First-principles data

r²SCAN+rVV10 predicts that La3TiSb5 [P6_3/mcm] has a calculated density of 7.16 g/cm³, an energy relative to competing phases of -18 meV/atom, an E_coh per atom of 4.69 eV/atom and a DOS at EF of 0.31 per eV per atom.
DFT (r2SCAN) predicts that ScZrTi2Ni2 [Pmc2_1] has a calculated density of 5.77 g/cm³, an energy relative to competing phases of 3 meV/atom, an E_coh per atom of 5.06 eV/atom and a DOS at EF of 0.61 per eV per atom.
DFT (r2SCAN) gives CaH [Fm-3m] a calculated density of 2.01 g/cm³, an energy relative to competing phases of 310 meV/atom, an E_coh per atom of 2.40 eV/atom and a DOS at EF of 0.65 per eV per atom.
DFT (r2SCAN) gives YbZnGa [P6_3/mmc] a calculated density of 8.55 g/cm³, an energy relative to competing phases of 18 meV/atom, an E_coh per atom of 2.65 eV/atom and a DOS at EF of 0.82 per eV per atom.
DFT (r2SCAN) gives La3YSb2 [P-4m2] a calculated density of 6.34 g/cm³, an E_coh per atom of 4.51 eV/atom and a DOS at EF of 0.964 per eV per atom.
r²SCAN+rVV10 predicts that YRu2As2 [I4/mmm] has a calculated density of 8.47 g/cm³, an energy relative to competing phases of 76 meV/atom, an E_coh per atom of 5.57 eV/atom and a DOS at EF of 0.41 per eV per atom.
DFT (r2SCAN) predicts that Sb2(AsO4)(PO4) [P-1] has a calculated density of 4.50 g/cm³, an energy relative to competing phases of 15 meV/atom and an E_coh per atom of 4.53 eV/atom.
r²SCAN+rVV10 gives SmAgS2 [R-3m] a calculated density of 6.13 g/cm³ and an energy relative to competing phases of 45 meV/atom.